{"compound": "EuPbTi2O6 (europium lead titanium oxide)", "space_group": "#123", "method": "MACE-MPA-0 (machine-learned potential)", "bulk modulus [GPa]": 179}